DFT results

| formula | space group | system | functional | elastic strain energy [meV atom⁻¹] | average in-plane normal stress (+ tensile, − compressive) [GPa] |
|---|---|---|---|---|---|
| half-Heusler TiCoSb | F-43m | -1% biaxial strain in the (111) plane | DFT (PBEsol) | 2.978 | -2.769 |